Calculated properties

- Cr1 Mo2 S2 Se4 (P3m1, #156), under biaxial strain of -3% in the (0001) plane, other dimensions fixed: HSE06 (remark: not the ground state; doubtful) computed band gap 0.21 eV
- C2 In1 K1 O6 (R-3, #148), under biaxial strain of +1.6% in the (0001) plane, other dimensions fixed: HISS computed band gap 6.51 eV
- Cu1 Nb1 Rh2 (P4/mmm, #123): r²SCAN computed band gap 0.00 eV
- ordered Mg0.5Zn0.5O (R3m, #160): GW (G0W0 from r²SCAN) computed band gap 3.71 eV; vs observed: Mg0.5Zn0.5O (alloy): band gap 4.5 eV (film, metastable solid solution)
- cadmium oxide (CdO) (Fm-3m, #225), under biaxial strain of +1.6% in the (001) plane, other dimensions fixed: HISS (remark: doubtful) computed band gap 1.72 eV; vs observed: unstrained CdO (Fm-3m): optical gap 2.5 eV
- C5 Ta2 Ti2 W1 (P3m1, #156), using the Ta2WMo2C5 cell parameters: optPBE-vdW computed band gap 0.00 eV
- Li3 S3 Sb1 Se1 (Cm, #8): HSE06 computed band gap 3.04 eV
- Cu1 O2 Rb5 Te1 (P4/mmm, #123): HSE06 computed band gap 2.15 eV